Computed values

compound & space group & case & theory & remark & result \\
\hline
18R-ZnS & R3m & Cu substituting for Zn (site 6 of 6), 5.56% Cu & GGA-PBEsol & doubtful & total spin magnetic moment of the cell 0.106 Bohr magnetons; maximum spin magnetic moment on a single atom 0.033 Bohr magnetons \\
BeTeO₄ & No. 82 & neutral Te monovacancy, supercell of 30 atoms & r2SCAN meta-GGA & - & total spin magnetic moment of the cell 2 Bohr magnetons; maximum spin magnetic moment on a single atom 0.313 Bohr magnetons \\
scheelite-type PbWO₄ & No. 88 & Cl atom occupying an O lattice site, 1-in-16 replacement & GGA-PBEsol & - & total spin magnetic moment of the cell 1 Bohr magnetons \\
YNbO4 & P2/c & neutral H interstitial, 24-atom cell & r2SCAN+D3(BJ) & - & total spin magnetic moment of the cell 1 Bohr magnetons; maximum spin magnetic moment on a single atom 0.299 Bohr magnetons \\
Al2O3 & R-3 & neutral Al vacancy (site 3 of 3), 40-atom cell & GGA-PBEsol & - & total spin magnetic moment of the cell 3 Bohr magnetons; maximum spin magnetic moment on a single atom 0.426 Bohr magnetons \\
GaInAsSb & No. 160 & neutral As monovacancy, supercell of 28 atoms & HSE06 hybrid DFT & - & total spin magnetic moment of the cell 1 Bohr magnetons; maximum spin magnetic moment on a single atom 0.061 Bohr magnetons \\
stishovite (SiO₂) & - & neutral Si monovacancy, supercell of 24 atoms & WC & doubtful: the moment doesn't fit the electron count, so bands are partly filled on this k-mesh & total spin magnetic moment of the cell 3.351 Bohr magnetons; maximum spin magnetic moment on a single atom 0.529 Bohr magnetons \\
Bi2Si3O9 & P63/m & Hf substituting for Bi, 1 in 4 & RPBE & doubtful & total spin magnetic moment of the cell 1 Bohr magnetons \\
Sr₂LaRuO₆ (strontium lanthanum ruthenium oxide) & No. 148 & Ca atom occupying a La lattice site, 1-in-4 replacement & GGA-PBE & not the ground state; doubtful & total spin magnetic moment of the cell 11 Bohr magnetons \\
K2PtCl6-type Rb₂TiCl₆ & - & W atom occupying a Ti lattice site, 1-in-4 replacement & r2SCAN meta-GGA & - & total spin magnetic moment of the cell 2 Bohr magnetons; maximum spin magnetic moment on a single atom 1.696 Bohr magnetons \\
ordered GaSe₀.₂₅S₀.₇₅ & No. 156 & As atom occupying a S lattice site (site 2 of 3), 1-in-12 replacement & PBE+D3(BJ) & doubtful & total spin magnetic moment of the cell 0.222 Bohr magnetons; maximum spin magnetic moment on a single atom 0.033 Bohr magnetons \\
Cs₄LiFeBr₈ (cesium lithium iron bromide) & No. 123 & neutral Cs monovacancy, supercell of 28 atoms & WC & doubtful: the moment doesn't fit the electron count, so bands are partly filled on this k-mesh & total spin magnetic moment of the cell 6.589 Bohr magnetons; maximum spin magnetic moment on a single atom 2.757 Bohr magnetons \\
LaYAl2O6 & R32 & Ba substituting for La, 1 in 4 & AM05 & doubtful: a missing or small moment may come from starting with too little spin, or none & total spin magnetic moment of the cell 0.000 Bohr magnetons; maximum spin magnetic moment on a single atom 0.000 Bohr magnetons \\
ScGaAl2N4 & Pm & neutral N vacancy (next to 1 Al, 1 Ga and 2 Sc), under +3% of biaxial strain in the (010) plane ({11-20} on the underlying hexagonal axes), 32-atom cell & r2SCAN meta-GGA & - & total spin magnetic moment of the cell 1 Bohr magnetons; maximum spin magnetic moment on a single atom 0.153 Bohr magnetons \\
HfZrSi2O8 & I-4m2 & Ta substituting for Hf, 1 in 4 & GGA-PBE & - & total spin magnetic moment of the cell 1 Bohr magnetons \\
MoSSe & No. 8 & neutral Mo monovacancy (site 2 of 3), supercell of 27 atoms & PBE+D3(BJ) & doubtful: the moment doesn't fit the electron count, so bands are partly filled on this k-mesh & total spin magnetic moment of the cell 1.409 Bohr magnetons; maximum spin magnetic moment on a single atom 0.128 Bohr magnetons \\
Al₄TaNb₃O₁₆ (aluminum tantalum niobium oxide) & No. 71 & Ge atom occupying an Al lattice site (site 1 of 2), 1-in-4 replacement & r2SCAN meta-GGA & - & total spin magnetic moment of the cell 1 Bohr magnetons; maximum spin magnetic moment on a single atom 0.395 Bohr magnetons \\
Mg₃Zn₅S₄Se₄ & No. 6 & neutral Zn monovacancy (site 4 of 5), supercell of 32 atoms & GGA-PBEsol & doubtful: the moment doesn't fit the electron count, so bands are partly filled on this k-mesh & total spin magnetic moment of the cell 1.133 Bohr magnetons; maximum spin magnetic moment on a single atom 0.141 Bohr magnetons \\
CeLaH₄ (cerium lanthanum hydride) & No. 166 & Sr atom occupying a Ce lattice site, Sr doping level: 25% & GGA-PBEsol & - & total spin magnetic moment of the cell 2.86 Bohr magnetons; maximum spin magnetic moment on a single atom 0.774 Bohr magnetons; DOS within ~0.4 eV of E_F 0.970 states/eV per atom; near-E_F spin polarization 58.53 % \\
HfSiC2 & R3m & Sb substituting for Si, under +2.25% of biaxial strain in the (0001) plane (on the ordered crystal's own axes), 1 in 7 & r2SCAN meta-GGA & doubtful & total spin magnetic moment of the cell 1 Bohr magnetons \\
rutile SnO₂ & No. 136 & P atom occupying an O lattice site, 1-in-16 replacement & DFT-LDA & - & total spin magnetic moment of the cell 0.926 Bohr magnetons; maximum spin magnetic moment on a single atom 0.840 Bohr magnetons \\
In₃GaTe₂Se₂ & No. 156 & Cl atom occupying a Se lattice site (next to 3 Ga), 1-in-8 replacement & PBE+D3(BJ) & doubtful: the moment doesn't fit the electron count, so bands are partly filled on this k-mesh & total spin magnetic moment of the cell 0.556 Bohr magnetons; maximum spin magnetic moment on a single atom 0.042 Bohr magnetons \\
GaAl2As3 & P3m1 & neutral As vacancy (next to 3 Al and 1 Ga), 24-atom cell & DFT-LDA & doubtful: the moment doesn't fit the electron count, so bands are partly filled on this k-mesh & total spin magnetic moment of the cell 0.644 Bohr magnetons; maximum spin magnetic moment on a single atom 0.036 Bohr magnetons \\
Ba₂PCl & No. 166 & O atom occupying a Cl lattice site, O doping level: 14.3% & GGA-PBE & - & total spin magnetic moment of the cell 0.997 Bohr magnetons; maximum spin magnetic moment on a single atom 0.067 Bohr magnetons \\
Ag₂GaAlS₄ (silver gallium aluminum sulfide) & No. 82 & neutral Ag-on-S antisite, supercell of 32 atoms & WC & - & total spin magnetic moment of the cell 0.999 Bohr magnetons; maximum spin magnetic moment on a single atom 0.195 Bohr magnetons \\
BaZrO₃ (barium zirconium oxide) & No. 140 & As atom occupying an O lattice site (site 1 of 2), 1-in-18 replacement & GGA-PBE & doubtful & total spin magnetic moment of the cell 0.112 Bohr magnetons; maximum spin magnetic moment on a single atom 0.039 Bohr magnetons \\
rocksalt SrS & No. 225 & I atom occupying a S lattice site, 1-in-16 replacement & GGA-PBEsol & doubtful & total spin magnetic moment of the cell 0.290 Bohr magnetons; maximum spin magnetic moment on a single atom 0.005 Bohr magnetons \\
HgInAlTe₄ (mercury indium aluminum telluride) & No. 82 & neutral Te-on-In antisite, supercell of 35 atoms & PBE+D3(BJ) & - & total spin magnetic moment of the cell 0.978 Bohr magnetons; maximum spin magnetic moment on a single atom 0.395 Bohr magnetons \\
InGaAlN₃ (indium gallium aluminum nitride) & No. 8 & Zn atom occupying an In lattice site (site 2 of 2), 1-in-4 replacement & GGA-PBE & doubtful & total spin magnetic moment of the cell 0.141 Bohr magnetons; maximum spin magnetic moment on a single atom 0.024 Bohr magnetons \\
Rb2SnF6 & P-3 & neutral F vacancy, 27-atom cell & SCAN & - & total spin magnetic moment of the cell 1 Bohr magnetons; maximum spin magnetic moment on a single atom 0.414 Bohr magnetons \\
4H-SiC & - & neutral C monovacancy (site 2 of 2), supercell of 72 atoms & GGA-PBEsol & doubtful: the moment doesn't fit the electron count, so bands are partly filled on this k-mesh & total spin magnetic moment of the cell 1.222 Bohr magnetons; maximum spin magnetic moment on a single atom 0.048 Bohr magnetons \\
InGaAl₂N₄ (indium gallium aluminum nitride) & No. 111 & Pb atom occupying a Ga lattice site, 1-in-4 replacement & WC & - & total spin magnetic moment of the cell 0.926 Bohr magnetons; maximum spin magnetic moment on a single atom 0.130 Bohr magnetons \\